Computed values

Q: What does LAK + Landauer transport give for Ta at the Σ3 (110) twist grain boundary in bcc Mo (substituting for Mo, 2.37 solute atoms per nm²) (remark: the same calculation in r2SCAN missed its lab check on pure metals' clean boundaries; the solute hardly binds there; the solute's site lies off the boundary plane; may not be converged)?
A: The ΔRA relative to the clean boundary is 0.052 fΩ m², the RA is 0.844 fΩ m², the average electron reflection coefficient is 48.4 % and the ballistic Landauer conductance per unit area is 0.5740 ×10¹⁵ S/m².

Task: estimate the PBEsol + Landauer transport result for Si impurity at the hcp Ru (112̄2)[11̄00] symmetric tilt GB (substituting for Ru, 1.06 solute atoms per nm²) (remark: the same calculation in r2SCAN missed its lab check on pure metals' clean boundaries; may not be converged).
Answer: ΔRA relative to the clean boundary 0.089 fΩ m², RA 0.483 fΩ m², average electron reflection coefficient 44.7 % and ballistic Landauer conductance per unit area 0.9251 ×10¹⁵ S/m²